r2SCAN+U predicts that YCoW2O8 (P-1) has a calculated energy gap of 1.3 eV. diffusion Monte Carlo on cohesion (with LDA's fixed nodes) gives ordered MgSe0.5S0.5 (P-4m2) a DMC atomization energy per atom of 3.73 eV/atom. DFT-r2SCAN gives ordered Hf0.25Zr0.75C (Pm-3m) a ΔE_f of -1.0 eV/atom. DFT-HSE06 gives Mg2AsF (P21/m) a calculated energy gap of 0.8 eV. When GaN (F-43m) is measured, the band gap is 3.3 eV (cubic). DFT-HSE06 predicts that zinc-blende gallium mononitride (F-43m) has a calculated direct gap E_g^dir of 2.97 eV. r2SCAN+U predicts that a (311)-oriented Ni7O8 surface (Fm-3m) (remark: may be polar) has a surface energy σ of 1.8 J m-2. DFT-r2SCAN gives SnGeO4 (I-4) an atomic volume of 19 Å3/atom. r2SCAN0 predicts that yavapaiite-type BaGe(PO4)2 (C2/m) has a calculated energy gap of 8.0 eV.